N3≡Ga• dangling bond near the Si3N4/GaN polar-face interfaces, 0.6 Å into the GaN from interface 1, the Ga face, (0001), of GaN against Si3N4, total charge 0, reaction: Ga• + HF → Ga-F + H; r²SCAN+rVV10 (remark: one path at one site in one model; the released atom ends up bonded, not free; an end point may not be fully relaxed; not checked against measurements); energy of the initial state relative to the neutral dangling bond alone and HF in the gas 0.37 eV
C dangling bond back-bonded to three C atoms near the SiO2/diamond(111) interface, 0.7 Å into the diamond from interface 1, total charge 0, reaction: C• + HF → C-F + H; r²SCAN+rVV10 (remark: one path at one site in one model; not checked against measurements); energy of the initial state relative to the neutral dangling bond alone and HF in the gas -0.40 eV; energy of the transition state relative to the neutral dangling bond alone and HF in the gas 2.56 eV; energy of the final state relative to the neutral dangling bond alone and HF in the gas 1.73 eV; reaction energy from separated reactants to separated products 1.85 eV
silicon dangling bond with three oxygen back bonds near the interface between SiO2 and Si(001) (model 4), 3.3 Å into the amorphous SiO2 from interface 1, total charge 0, reaction: Si• + HF → Si-F + H; r²SCAN+rVV10 (remark: one path at one site in one model; the released atom ends up bonded, not free; the reactants have a lower arrangement; not checked against measurements); energy of the initial state relative to the neutral dangling bond alone and HF in the gas -0.23 eV